B3LYP-D4/C-PCM run on fourth intermediate in the aqueous oxidation of the Ge-Sn bond of GeF3-SnH3 (a cluster model of GeSn) by HO2⁻, 3 further explicit waters, etchant at 1 mol/L, multistep oxidation; at this point: with the bond broken and nothing in its place finished: Ge-Sn distance (bond to the leaving group) = 5.264 Å